Simulation summary

Q: What does optPBE-vdW give for Si substituting for C in Hf4C2SbTe (space group P-6m2) (1 in 8)?
A: The substitution energy is 1.77 eV.

Task: estimate the PET-OMat-S (machine-learned potential) result for Ge incorporated on the As sublattice (site 4 of 6) in InAl4BAs6 (space group P3m1) (substitution level 1/24).
Answer: substitution energy 1.18 eV

Q: What does HSE06 give for W substituting for Nb (site 1 of 5) in Nb14ZnSn (space group P4/mmm) (1 in 28)?
A: The substitution energy is -0.21 eV.

Task: estimate the PBEsol result for Pb incorporated on the Cd sublattice in stannite-type Cu2CdGeTe4 (substitution level 1/5) (remark: doubtful).
Answer: substitution energy 0.73 eV